First-principles data

We ran r2SCAN+rVV10 on CO adsorbed on chlorinated α-Al2O3(0001), with 5.1 terminal Cl and 5.1 bridging OH per nm² (coverage 0.73 per nm², intact) and found that its adsorbate charge state from Bader charge analysis (net charge, electron gain negative) is 0.00 e and its shift in the local vacuum level above the surface upon adsorption is -0.16 eV.
When the band of the rock of CH3 bonded to three Ru (2 modes per cell) at the reacting site before the step Me* → CH2* + H* (earlier: Me is adsorbed alone) on bare ruthenium (0001) substrate (A_cell = 1.0 nm²) is calculated with r2SCAN+rVV10 (remark: not checked against measurements), the integrated IR absorption intensity per cell, polarised along the surface normal is 0.0 km/mol.
We ran r2SCAN on As on Ga's site with added H near the interface of Al2O3 on cation-terminated In0.5Ga0.5As(001) (0.6 Å into the In0.5Ga0.5As from interface 1, its upper cation-terminated (001) face against Al2O3) (remark: one site in one model; one charge is only metastable; the passivant doesn't stay bonded at the defect; the same calculation in HSE06 missed its lab check) and found that its energy of the 0/-1 transition level relative to the valence-band edge of In0.5Ga0.5As is 0.73 eV.
When Zn on Sn's site in rutile SnO2 (P42/mnm) (charge -1, spin 1/2, about Cs symmetry, nucleus: Sn with 6 O at 2.06 to 2.07 Å, 4.8 Å from the atom with the most spin, mean of 2 alike) is calculated with PBEsol on HSE06 geometries, the integrated spin magnetization in the atom's Voronoi volume is 0.000 electrons.